First-principles data

Task: estimate the transition-state theory on rev-vdW-DF2//r2SCAN+rVV10 result for the etch step CHF3(g) → CF2 (near the surface, with no covalent bond to it) + F (on 2 Ga) + H (on 1 O) (CHF3 breaking its C-F bond) on β-Ga2O3(010) surface without terminating groups (1.37 nm² cell) (remark: not checked against measurements; other bonds change too; the surface is metastable, as it has a lower form).
Answer: log₁₀ of the barrier-crossing rate (s⁻¹ per free site) from the gas phase at 25 °C and 1 Torr -0.8, log₁₀ of the barrier-crossing rate (s⁻¹ per free site) from the gas phase at 250 °C and 1 Torr 0.2, log₁₀ of the barrier-crossing rate (s⁻¹ per free site) from the gas phase at 600 °C and 1 Torr 1.1, log10 k (k in s⁻¹, reaction from the adsorbed state, 25 °C) 2.4, log10 k (k in s⁻¹, reaction from the adsorbed state, 250 °C) 6.8 and log10 k (k in s⁻¹, reaction from the adsorbed state, 600 °C) 9.1